Computed values

| Formula | System | Theory | Remark | Result |
|---|---|---|---|---|
| InP:Hg (F-43m, N_Hg = 6.1×10²⁰ cm⁻³, 3.12% of In sites) | periodic array of neutral dopants, at the undoped r2SCAN+rVV10 lattice, no spin-orbit coupling | TASK on r²SCAN geometries | not checked against measurements | depth of the Fermi level below the VBM (pristine host, same hole density, compensating jellium) 0.182 eV |
| GaP:Ge (F-43m, N_Ge = 3.9×10²⁰ cm⁻³, 1.56% of P sites) | periodic array of neutral dopants, at the undoped r2SCAN lattice, no spin-orbit coupling | DFT (r2SCAN) | not checked against measurements | depth of the Fermi level below the VBM (pristine host, same hole density, compensating jellium) 0.137 eV |
| heavily cadmium-doped GaAlAs$_2$ (P-4m2) with 12.5% aluminum-site substitution (1.4×10²¹ cm⁻³) | ordered alloy, periodic array of neutral dopants, at the undoped r2SCAN lattice, no spin-orbit coupling | TASK on r²SCAN geometries | not checked against measurements | energy difference between the valence band edge and the Fermi level (E$_v$ − E$_F$) 0.238 eV; depth of E$_F$ below the CB edge 2.097 eV |
| CdTe (F-43m) with Na on 1.56% of the Cd sites (2.3×10²⁰ cm⁻³) | periodic array of neutral dopants, at the undoped r2SCAN+rVV10 lattice, no spin-orbit coupling | DFT (r2SCAN) | not checked against measurements | Fermi level position below the VBM in a rigid-band model of the undoped host with the same number of holes 0.081 eV; N(E$_F$) of the undoped host with rigid bands at the same hole concentration 4.3e+21 per eV per cm³ |